Calculated properties

| compound | space group | case | functional | remark | ⁶⁹Ga isotropic hyperfine coupling [MHz] | b(⁶⁹Ga) (axial hf term, A∥ = a + 2b) [MHz] |
|---|---|---|---|---|---|---|
| zinc-blende GaAs | F-43m | interstitial W, charge +2, spin 1, about C3v symmetry, nucleus: Ga with 4 As at 2.44 to 2.48 Å, 4.72 Å from the atom with the most spin, mean of 6 alike | DD-PBE0 on HSE06 geometries | the isotropic part lacks core polarization | 8.93 | 0.83 |
| wurtzite gallium mononitride | - | Ca(Ga)–Mn(Ga) complex, charge +1, spin 1, about Cs symmetry, nucleus: Ga with 4 N at 1.92 to 2.03 Å, 3.2 Å from the atom with the most spin, mean of 2 alike | HSE | the isotropic part lacks core polarization | 27.2 | 1.88 |
| monoclinic gallium sesquioxide | - | Cl(O)–Li(Ga) complex, charge 0, spin 1/2, on the Ga site with 4 O at a mean 1.84 Å and the O site with 3 Ga at a mean 1.91 Å, about C1 symmetry, nucleus: Ga with 4 O at 1.82 to 1.89 Å, 1.89 Å from the atom with the most spin | PBEsol on HSE06 geometries | the isotropic part lacks core polarization | -64.6 | 1.43 |
| zinc blende gallium monophosphide | F4̄3m, #216 | Cd(Ga)–Cd(Ga) complex, charge -1, spin 1/2, about C2v symmetry, nucleus: Ga with 4 P at 2.33 to 2.37 Å, 4.48 Å from the atom with the most spin, mean of 4 alike | PBEsol on HSE06 geometries | the isotropic part lacks core polarization | -13.5 | -0.50 |